- scheelite-type strontium molybdate: r²SCAN (remark: doubtful: it includes the strain energy of another functional's geometry) ΔHf -2.8 eV/atom; vs experimental value: formation enthalpy -2.6966 eV/atom (298 K)
- Sc2In (#194): PBEsol ΔHf -0.4 eV/atom
- ordered AlSb0.75As0.25 (#160): PBE ΔHf -0.2 eV/atom
- NbRu2Al (#123): BLYP (remark: doubtful: it includes the strain energy of another functional's geometry) ΔHf -0.5 eV/atom